With HSEsol, we obtain for SnGe4C (Cm, monoclinic) a density of states within about 0.4 eV of the Fermi level of 0.084 states/eV per atom.
Calculations on the (11-20) surface of KIrF6 (R-3m) (3.8 Å film) with hybrid DFT (HSE06) yield an ionization potential of 8.24 eV.
Calculations on Mg4ZrNb3N8 (R-3m, rhombohedral) with optPBE-vdW yield a density of states within about 0.4 eV of the Fermi level of 0.289 states/eV per atom.
Calculations on Ga2AlAsTe3 (Cm, monoclinic) with MACE-MPA-0 (machine-learned potential) yield an energy of formation of -0.37 eV per atom.